La2PtPd2 (#71) by rev-vdW-DF2 -> electronic DOS in a window of about ±0.2 eV centered on the Fermi energy 0.561 states/eV per atom
Mn2FePdNi2 (#99), (110) face, film thickness 7.7 Å by HSE (remark: doubtful: the cells may be in different spin or electronic states, so their differences needn't come from the stated change) -> electronic DOS in a window of about ±0.2 eV centered on the Fermi energy 0.228 states/eV per atom, spin polarisation of the electronic states near the Fermi level -2.86 %
CaAuAs (#187), (11-20) face, film thickness 19.5 Å by HSE12s -> electronic DOS in a window of about ±0.2 eV centered on the Fermi energy 0.180 states/eV per atom
Y3CBi (P4/mbm) by v2-sregTM -> electronic DOS in a window of about ±0.2 eV centered on the Fermi energy 0.647 states/eV per atom
Sc2Pt2Ga3Al (#8), (010) face, film thickness 4.2 Å by r2SCAN+SOC -> electronic DOS in a window of about ±0.2 eV centered on the Fermi energy 0.675 states/eV per atom
Pd5Au2Zn2 (#12), (010) face, film thickness 7.9 Å by HSE (remark: doubtful) -> electronic DOS in a window of about ±0.2 eV centered on the Fermi energy 0.216 states/eV per atom
FeCo4Pt, thin (10-10)-oriented layer, ~10 Å thick, outermost Co replaced by Ni by r²SCAN -> electronic DOS in a window of about ±0.2 eV centered on the Fermi energy 0.870 states/eV per atom, spin polarisation of the electronic states near the Fermi level -68.09 %, largest local spin magnetic moment μ_spin 3.224 μ_B
La3RhPt2In3 (#189), (10-10) face, film thickness 19.9 Å by r2SCAN+SOC -> electronic DOS in a window of about ±0.2 eV centered on the Fermi energy 0.679 states/eV per atom
TiSe2 (P63/mmc), sheet, 1 layer by LDA -> electronic DOS in a window of about ±0.2 eV centered on the Fermi energy 0.322 states/eV per atom
GaSnBi, thin (110)-oriented layer, thickness: approx. 12 Å by r²SCAN (remark: doubtful) -> electronic DOS in a window of about ±0.2 eV centered on the Fermi energy 0.426 states/eV per atom
FeCo5 (#164), (10-10) face, film thickness 10.2 Å by GGA-PBEsol (remark: doubtful: the cells may differ in a second way, such as a distortion that only some of them made, so their differences needn't come from the stated change) -> electronic DOS in a window of about ±0.2 eV centered on the Fermi energy 1.062 states/eV per atom, spin polarisation of the electronic states near the Fermi level -66.97 %, largest local spin magnetic moment μ_spin 2.596 μ_B
Ca2Ag (I4/mmm), (100) surface, 5.5 Å film by GGA-PBEsol (remark: doubtful) -> electronic DOS in a window of about ±0.2 eV centered on the Fermi energy 0.917 states/eV per atom
AuCuIn4 (#123), (101) face, film thickness 14.8 Å by GGA-PBEsol -> electronic DOS in a window of about ±0.2 eV centered on the Fermi energy 0.401 states/eV per atom
WMo2Co2 (#107) by HSE12 -> electronic DOS in a window of about ±0.2 eV centered on the Fermi energy 0.386 states/eV per atom, spin polarisation of the electronic states near the Fermi level -9.73 %, largest local spin magnetic moment μ_spin 1.811 μ_B
Ti2AlC (#160), (11-20) face, film thickness 7.6 Å by GGA-PBEsol -> electronic DOS in a window of about ±0.2 eV centered on the Fermi energy 0.830 states/eV per atom
Ir6Al2B, thin (111)-oriented layer, slab thickness of about 9 Å, surface indexed in the ordered cell by HSEsol -> electronic DOS in a window of about ±0.2 eV centered on the Fermi energy 0.574 states/eV per atom
ScAg8 (I4/mmm), (110) surface, 18.3 Å film by BLYP -> electronic DOS in a window of about ±0.2 eV centered on the Fermi energy 0.526 states/eV per atom
Ni3Si (#139), (100) face, film thickness 7.0 Å by HSE03 -> electronic DOS in a window of about ±0.2 eV centered on the Fermi energy 0.637 states/eV per atom
ScHfIrCu (#216), (110) face, film thickness 9.1 Å by GGA-PBEsol -> electronic DOS in a window of about ±0.2 eV centered on the Fermi energy 0.700 states/eV per atom
MgPd8 (I4/mmm), (100) surface, 12.4 Å film by r²SCAN -> electronic DOS in a window of about ±0.2 eV centered on the Fermi energy 1.302 states/eV per atom
Hf5Ga (#65) by r2SCAN+SOC -> electronic DOS in a window of about ±0.2 eV centered on the Fermi energy 0.981 states/eV per atom
CaZn2GaAl, thin (100)-oriented layer, ~10 Å thick ({100} of the parent tetragonal lattice), outermost Al replaced by Sn by r²SCAN -> electronic DOS in a window of about ±0.2 eV centered on the Fermi energy 0.363 states/eV per atom
Mg3Y3CuZn2 (P-62m) by r²SCAN -> electronic DOS in a window of about ±0.2 eV centered on the Fermi energy 0.767 states/eV per atom
Ru5Ni3 (#187) by r2SCAN+rVV10 -> electronic DOS in a window of about ±0.2 eV centered on the Fermi energy 1.100 states/eV per atom